First-principles data

| Crystal | Space group | System | Method | Total magnetic moment per atom [Bohr magnetons per atom] |
|---|---|---|---|---|
| tetragonal VZn2Ge | P4/mmm, no. 123 | - | GGA-PBE | 0.23 |
| hexagonal YFe5 | P6/mmm, no. 191 | (0001) biaxial strain, ε = -3% | GGA-PBE | 1.39 |
| orthorhombic MoCrO4 | Cmm2, no. 35 | - | GGA-PBE | 0.00 |
| rhombohedral cobalt aluminide | R-3m, no. 166 | R-3m configuration | GGA-PBE | 0.36 |
| orthorhombic CoAg3 | Cmmm, no. 65 | - | GGA-PBEsol | 0.42 |
| cubic CoCuIr4O8 | F-43m, no. 216 | - | GGA-PBEsol | 0.24 |
| MnRh | Pm-3m | - | GGA-PBEsol | 2.02 |
| monoclinic BeCu3O4 | Cm, no. 8 | - | LDA | 0.00 |